Relaxed structures from a DFT study of an ordered monolayer of the alkyne C8H6 (R-C≡CH → RCC* + ½ H2, R = phenyl) on bare Cu(100)

They can include metastable forms, forms that only their symmetry keeps from distorting, and reference structures, such as a clean host or a free molecule. Many lattices were held, and may come from another functional. Learned potentials proposed many of the starting structures, and made any amorphous part.

A slab (16 C, 24 Cu and 10 H atoms), relaxed in rev-vdW-DF2 with the first 12 atoms held:
50
Lattice="-5.035 5.035 0 -2.5175 -5.035 0 0 0 30" pbc="T T F"
Cu -3.776 -1.259 1
Cu -1.259 -1.259 1
Cu -6.294 1.259 1
Cu -3.776 1.259 1
Cu -1.259 1.259 1
Cu -3.776 3.776 1
Cu -2.518 -2.517 2.78
Cu -5.035 0 2.78
Cu -2.518 0 2.78
Cu 0 0 2.78
Cu -5.035 2.518 2.78
Cu -2.518 2.518 2.78
Cu -3.767 -3.766 4.579
Cu -1.282 -1.283 4.626
Cu -6.285 -1.249 4.579
Cu -3.799 1.235 4.626
Cu -3.767 -1.249 4.659
Cu -6.284 1.268 4.659
Cu -2.485 -2.484 6.514
Cu -5.003 0.034 6.514
Cu -2.509 0.012 6.482
Cu -0.034 -0.032 6.459
Cu -5.025 2.528 6.482
Cu -2.549 2.488 6.46
C -1.327 1.192 7.53
C -3.844 3.711 7.53
C -3.18 -3.17 8.402
C -5.698 -0.651 8.402
H -3.876 1.181 9.349
H -1.357 -1.339 9.351
C -2.865 -2.836 9.752
C -5.383 -0.317 9.751
C -1.908 -1.877 10.13
C -4.427 0.643 10.128
H -1.792 0.772 10.459
H -4.309 3.291 10.459
C -3.571 -3.523 10.763
C -6.089 -1.004 10.763
C -1.681 -1.627 11.481
C -4.198 0.892 11.479
H -0.94 -0.884 11.77
H -3.457 1.635 11.768
C -3.336 -3.263 12.105
C -5.852 -0.745 12.105
C -2.385 -2.31 12.472
C -4.901 0.208 12.471
H -1.379 1.227 12.871
H -3.894 3.745 12.871
H -2.191 -2.097 13.526
H -4.706 0.42 13.525

A slab (16 C, 24 Cu and 10 H atoms), relaxed in rev-vdW-DF2 with the first 12 atoms held:
50
Lattice="5.035 0 0 0 7.5525 0 0 0 30" pbc="T T F"
Cu 1.259 1.259 1
Cu 3.776 1.259 1
Cu 1.259 3.776 1
Cu 3.776 3.776 1
Cu 1.259 6.294 1
Cu 3.776 6.294 1
Cu 0 0 2.78
Cu 2.518 0 2.78
Cu 0 2.518 2.78
Cu 2.518 2.518 2.78
Cu 0 5.035 2.78
Cu 2.518 5.035 2.78
Cu 1.24 1.268 4.617
Cu 3.779 1.28 4.591
Cu 1.258 3.754 4.6
Cu 3.8 3.77 4.607
Cu 1.238 6.308 4.656
Cu 3.787 6.277 4.652
Cu 2.542 5.055 6.414
Cu 2.487 7.537 6.424
Cu 0 2.518 6.546
Cu 2.541 2.504 6.533
Cu 0.009 7.539 6.498
Cu 5.001 5.069 6.551
C 1.437 3.822 7.475
C 3.611 1.252 7.577
C 0.493 4.012 8.343
C 4.398 0.682 8.417
H 1.59 6.822 9.04
C 4.851 0.307 9.714
C 0.211 3.874 9.743
H 3.382 4.96 9.803
C 0.996 7.117 9.911
H 2.027 2.746 9.981
C 4.133 4.429 10.396
C 1.177 3.182 10.509
H 3.183 1.271 10.693
C 4.09 0.687 10.842
C 1.388 6.768 11.197
H 2.306 6.203 11.335
C 4.022 4.321 11.781
C 1.054 3.077 11.887
C 4.488 0.321 12.121
H 3.165 4.756 12.296
C 0.625 7.136 12.306
H 1.812 2.538 12.46
C 4.994 3.658 12.532
H 3.88 0.618 12.98
H 0.94 6.843 13.31
H 4.892 3.587 13.618

A slab (16 C, 24 Cu and 10 H atoms), relaxed in rev-vdW-DF2 with the first 12 atoms held:
50
Lattice="5.035 0 0 0 7.5525 0 0 0 30" pbc="T T F"
Cu 1.259 1.259 1
Cu 3.776 1.259 1
Cu 1.259 3.776 1
Cu 3.776 3.776 1
Cu 1.259 6.294 1
Cu 3.776 6.294 1
Cu 0 0 2.78
Cu 2.518 0 2.78
Cu 0 2.518 2.78
Cu 2.518 2.518 2.78
Cu 0 5.035 2.78
Cu 2.518 5.035 2.78
Cu 1.248 1.271 4.62
Cu 3.781 1.277 4.59
Cu 1.261 3.746 4.59
Cu 3.79 3.769 4.621
Cu 1.247 6.32 4.646
Cu 3.776 6.274 4.654
Cu 2.523 5.045 6.439
Cu 2.491 7.551 6.433
Cu 0.015 2.528 6.522
Cu 5.031 5.04 6.47
Cu 0.011 7.523 6.486
Cu 2.539 2.525 6.555
C 3.641 1.262 7.593
C 1.37 3.868 7.589
C 4.455 0.697 8.409
C 0.852 3.85 8.743
H 1.686 6.821 8.875
C 4.995 0.305 9.67
C 1.15 7.113 9.785
H 3.693 4.861 9.987
C 0.523 3.778 10.11
H 2.318 2.677 10.529
C 4.403 4.372 10.66
H 3.383 1.225 10.772
C 4.309 0.661 10.854
C 1.434 3.132 10.973
C 1.627 6.749 11.039
H 2.55 6.181 11.108
C 4.21 4.353 12.038
C 4.789 0.283 12.1
C 0.94 7.104 12.2
C 1.22 3.105 12.343
H 3.328 4.831 12.467
C 0.092 3.726 12.886
H 4.234 0.564 12.999
H 1.94 2.599 12.991
H 1.321 6.8 13.179
H 4.959 3.722 13.966

A slab (16 C, 28 Cu and 10 H atoms), relaxed in rev-vdW-DF2 with the first 14 atoms held:
54
Lattice="-7.5525 2.5175 0 -2.5175 -5.035 0 0 0 30" pbc="T T F"
Cu -3.776 -3.776 1
Cu -8.811 -1.259 1
Cu -6.294 -1.259 1
Cu -3.776 -1.259 1
Cu -1.259 -1.259 1
Cu -6.294 1.259 1
Cu -3.776 1.259 1
Cu -7.553 -2.517 2.78
Cu -5.035 -2.518 2.78
Cu -2.518 -2.518 2.78
Cu -7.553 0 2.78
Cu -5.035 0 2.78
Cu -2.518 0 2.78
Cu 0 0 2.78
Cu -3.773 -3.768 4.641
Cu -6.301 -3.748 4.578
Cu -8.801 -1.258 4.581
Cu -6.301 1.226 4.631
Cu -6.283 -1.258 4.676
Cu -3.784 -1.301 4.663
Cu -1.258 -1.231 4.654
Cu -2.522 -0.014 6.437
Cu -2.533 -5.024 6.456
Cu -7.622 -2.57 6.539
Cu -5.031 -2.49 6.539
Cu -2.533 -2.46 6.531
Cu -7.507 0.013 6.476
Cu -5.002 -0.013 6.499
C -8.878 -1.386 7.556
C -3.819 1.15 7.558
C -8.749 -0.29 8.235
C -5.747 -3.143 8.43
H -1.274 -0.129 8.78
H -3.787 -1.452 9.247
C -8.432 0.376 9.47
C -0.935 -0.744 9.621
C -5.424 -2.766 9.766
C -4.356 -1.896 10.069
H -7.969 -1.494 10.453
C -8.007 -0.41 10.564
H -4.493 1.044 10.593
C -6.173 -3.329 10.828
C -0.559 -0.147 10.822
H -3.118 -4.097 10.92
C -4.017 -1.638 11.396
H -3.163 -0.994 11.615
C -7.629 0.192 11.76
C -7.674 1.585 11.892
C -5.837 -3.049 12.147
C -4.752 -2.213 12.438
H -7.285 -0.432 12.589
H -7.371 2.061 12.829
H -6.421 -3.497 12.957
H -4.477 -2.011 13.476

A slab (16 C, 28 Cu and 10 H atoms), relaxed in rev-vdW-DF2 with the first 14 atoms held:
54
Lattice="-7.5525 2.5175 0 -2.5175 -5.035 0 0 0 30" pbc="T T F"
Cu -3.776 -3.776 1
Cu -8.811 -1.259 1
Cu -6.294 -1.259 1
Cu -3.776 -1.259 1
Cu -1.259 -1.259 1
Cu -6.294 1.259 1
Cu -3.776 1.259 1
Cu -7.553 -2.517 2.78
Cu -5.035 -2.518 2.78
Cu -2.518 -2.518 2.78
Cu -7.553 0 2.78
Cu -5.035 0 2.78
Cu -2.518 0 2.78
Cu 0 0 2.78
Cu -3.779 -3.755 4.649
Cu -8.812 -1.277 4.646
Cu -1.273 -1.247 4.579
Cu -6.309 1.246 4.601
Cu -3.747 1.244 4.596
Cu -3.783 -1.254 4.672
Cu -6.285 -1.245 4.675
Cu -2.519 -5.009 6.423
Cu -7.597 -2.528 6.444
Cu -5.016 -2.471 6.532
Cu -2.516 -2.513 6.465
Cu -7.519 -0.065 6.483
Cu -5.029 0.013 6.488
Cu -2.506 -0.034 6.668
C -1.225 -1.214 7.571
C -3.988 1.305 7.563
C -5.431 -3.596 8.284
C -8.017 0.726 8.422
H -3.232 -2.233 9.103
H -7.312 -1.72 9.39
C -4.829 -3.605 9.59
C -7.381 0.43 9.662
C -3.693 -2.832 9.894
C -7.086 -0.889 10.063
H -9.804 -2.513 10.207
H -3.794 0.059 10.38
C -7.069 1.502 10.528
C -2.908 0.657 10.611
C -3.18 -2.812 11.19
C -6.53 -1.122 11.319
H -2.297 -2.204 11.408
H -6.314 -2.145 11.627
C -6.497 1.255 11.771
C -2.382 0.676 11.9
C -3.782 -3.571 12.198
C -6.234 -0.057 12.176
H -8.777 -2.938 12.427
H -2.855 0.075 12.681
H -3.375 -3.557 13.212
H -5.791 -0.253 13.156

A slab (16 C, 28 Cu and 10 H atoms), relaxed in rev-vdW-DF2 with the first 14 atoms held:
54
Lattice="-7.5525 2.5175 0 -2.5175 -5.035 0 0 0 30" pbc="T T F"
Cu -3.776 -3.776 1
Cu -8.811 -1.259 1
Cu -6.294 -1.259 1
Cu -3.776 -1.259 1
Cu -1.259 -1.259 1
Cu -6.294 1.259 1
Cu -3.776 1.259 1
Cu -7.553 -2.517 2.78
Cu -5.035 -2.518 2.78
Cu -2.518 -2.518 2.78
Cu -7.553 0 2.78
Cu -5.035 0 2.78
Cu -2.518 0 2.78
Cu 0 0 2.78
Cu -6.313 -1.257 4.582
Cu -3.77 -1.256 4.629
Cu -1.251 -1.286 4.577
Cu -6.282 1.284 4.643
Cu -3.762 -3.739 4.655
Cu -8.818 -1.263 4.676
Cu -3.789 1.233 4.667
Cu -2.532 0.035 6.436
Cu -7.597 -2.547 6.509
Cu -5.002 -2.536 6.458
Cu -2.513 -2.546 6.537
Cu -7.499 0.044 6.533
Cu -5.035 -0.028 6.493
Cu -0.03 0.002 6.491
C -6.19 -1.218 7.574
C -1.24 -1.124 7.554
C -6.699 -2.086 8.378
C -1.889 -1.758 8.461
H -6.179 1.22 8.971
H -2.38 -4.193 9.536
C -6.979 -2.685 9.646
C -2.303 -2.048 9.794
C -5.564 1.489 9.833
C -2.472 -3.371 10.25
H -2.382 0.049 10.346
H -5.298 -1.715 10.617
C -2.471 -0.979 10.705
C -6.171 -2.356 10.759
C -5.884 1.02 11.103
H -6.759 0.377 11.234
C -2.712 -3.619 11.598
H -2.802 -4.649 11.945
C -6.498 -2.837 12.024
C -2.733 -1.242 12.046
C -5.102 1.38 12.204
C -2.834 -2.56 12.502
H -2.852 -0.407 12.74
H -5.87 -2.566 12.876
H -5.362 1.017 13.202
H -3.016 -2.761 13.561

A slab (16 C, 32 Cu and 10 H atoms), relaxed in rev-vdW-DF2 with the first 16 atoms held:
58
Lattice="5.035 0 0 0 10.07 0 0 0 30" pbc="T T F"
Cu 1.259 1.259 1
Cu 3.776 1.259 1
Cu 1.259 3.776 1
Cu 3.776 3.776 1
Cu 1.259 6.294 1
Cu 3.776 6.294 1
Cu 1.259 8.811 1
Cu 3.776 8.811 1
Cu 0 0 2.78
Cu 2.518 0 2.78
Cu 0 2.518 2.78
Cu 2.518 2.518 2.78
Cu 0 5.035 2.78
Cu 2.518 5.035 2.78
Cu 0 7.553 2.78
Cu 2.518 7.553 2.78
Cu 1.27 3.776 4.612
Cu 3.77 3.773 4.559
Cu 1.253 8.813 4.559
Cu 3.789 8.811 4.613
Cu 3.782 1.235 4.663
Cu 1.263 1.281 4.663
Cu 1.248 6.267 4.661
Cu 3.766 6.319 4.661
Cu 5.033 0.071 6.495
Cu 2.516 2.445 6.493
Cu 0.02 2.554 6.46
Cu 5.031 5.047 6.479
Cu 2.499 5.064 6.47
Cu 2.512 7.54 6.476
Cu 5.015 7.522 6.47
Cu 2.537 10.033 6.458
C 3.896 3.819 7.528
C 1.379 8.769 7.524
C 2.833 3.606 8.236
C 0.317 8.982 8.236
H 3.395 0.588 9.088
H 0.875 1.927 9.091
C 2.092 3.678 9.462
C 4.611 8.908 9.462
C 1.096 2.737 9.793
C 3.613 9.846 9.79
H 3.145 5.459 10.107
H 0.628 7.126 10.11
C 2.377 4.725 10.368
C 4.893 7.859 10.367
C 0.405 2.84 10.999
C 2.915 9.74 10.992
H 2.141 0.403 11.232
H 4.669 2.105 11.241
C 1.677 4.821 11.566
C 4.187 7.759 11.561
C 0.69 3.882 11.887
C 3.196 8.696 11.878
H 4.409 6.938 12.248
H 1.902 5.641 12.253
H 0.139 3.963 12.827
H 2.638 8.611 12.813

A slab (16 C, 32 Cu and 10 H atoms), relaxed in rev-vdW-DF2 with the first 16 atoms held:
58
Lattice="-7.5525 5.035 0 -2.5175 -5.035 0 0 0 30" pbc="T T F"
Cu -3.776 -3.776 1
Cu -6.294 -1.259 1
Cu -3.776 -1.259 1
Cu -1.259 -1.259 1
Cu -8.811 1.259 1
Cu -6.294 1.259 1
Cu -3.776 1.259 1
Cu -6.294 3.776 1
Cu -5.035 -2.518 2.78
Cu -2.517 -2.518 2.78
Cu -7.552 0 2.78
Cu -5.035 0 2.78
Cu -2.518 0 2.78
Cu 0 0 2.78
Cu -7.552 2.518 2.78
Cu -5.035 2.518 2.78
Cu -1.262 -1.271 4.548
Cu -3.775 -3.732 4.639
Cu -6.292 -1.271 4.554
Cu -3.78 -1.257 4.647
Cu -6.293 1.298 4.635
Cu -6.288 3.783 4.644
Cu -8.813 1.226 4.66
Cu -3.776 1.225 4.652
Cu -2.49 0.017 6.446
Cu -2.521 -5.027 6.472
Cu -5.028 -2.552 6.498
Cu -2.551 -2.539 6.494
Cu -7.539 0.022 6.478
Cu -5.049 0.008 6.463
Cu -7.535 2.502 6.454
Cu -5.057 2.499 6.485
C -1.232 -1.156 7.522
C -6.303 -1.119 7.538
C -6.282 -2.221 8.228
C -1.397 -2.176 8.291
H -3.589 0.136 8.739
H -3.31 -3.804 9.297
C -8.891 2.104 9.508
C -3.776 2.153 9.504
C -3.665 0.755 9.641
C -2.418 -3.736 9.926
H -6.887 2.789 9.981
C -7.73 2.177 10.311
H -6.502 -1.007 10.569
C -6.405 -2.091 10.671
C -3.641 0.164 10.901
H -3.547 -0.923 10.986
C -2.345 -4.433 11.13
H -0.674 -0.011 11.446
C -7.666 1.466 11.506
C -8.748 0.681 11.922
C -3.867 2.346 11.927
C -3.738 0.957 12.05
H -6.758 1.525 12.113
H -6.464 -2.065 12.821
H -8.693 0.125 12.861
H -3.711 0.493 13.039

A slab (16 C, 32 Cu and 10 H atoms), relaxed in rev-vdW-DF2 with the first 16 atoms held:
58
Lattice="2.5175 10.07 0 -5.035 0 0 0 0 30" pbc="T T F"
Cu -3.776 1.259 1
Cu -1.259 1.259 1
Cu -3.776 3.776 1
Cu -1.259 3.776 1
Cu -1.259 6.294 1
Cu 1.259 6.294 1
Cu -1.259 8.811 1
Cu 1.259 8.811 1
Cu -2.518 0 2.78
Cu 0 0 2.78
Cu -2.518 2.518 2.78
Cu 0 2.518 2.78
Cu -2.518 5.035 2.78
Cu 0 5.035 2.78
Cu -2.518 7.553 2.78
Cu 0 7.553 2.78
Cu -3.772 3.774 4.578
Cu -1.273 3.78 4.6
Cu 1.266 6.292 4.62
Cu -1.262 8.813 4.606
Cu 1.268 8.812 4.575
Cu -3.776 1.238 4.67
Cu -1.265 1.278 4.666
Cu -1.246 6.293 4.708
Cu 0.01 0.077 6.499
Cu -2.512 2.442 6.511
Cu -0.032 2.557 6.459
Cu -2.496 5.039 6.492
Cu -0.015 5.067 6.49
Cu -2.478 7.522 6.462
Cu 0.014 7.542 6.492
Cu -0.011 10.036 6.484
C -3.928 3.844 7.518
C 1.16 8.796 7.544
C -2.887 3.565 8.246
C -2.777 8.839 8.221
H -0.739 2.106 9.046
H -3.786 0.729 9.332
C -1.881 8.721 9.337
H -2.233 6.596 9.545
C -2.307 3.5 9.558
C -1.149 9.825 9.815
C -1.19 2.693 9.853
C -1.683 7.457 9.932
H -3.785 4.852 10.379
C -2.911 4.236 10.604
C -0.251 9.665 10.869
C -0.772 7.306 10.972
H -2.201 0.457 11.225
C -0.692 2.624 11.152
H 0.167 1.985 11.367
H -0.624 6.316 11.414
C -0.05 8.407 11.444
C -2.405 4.164 11.898
C -1.295 3.358 12.179
H 0.679 8.285 12.248
H -2.883 4.738 12.696
H -0.901 3.3 13.196
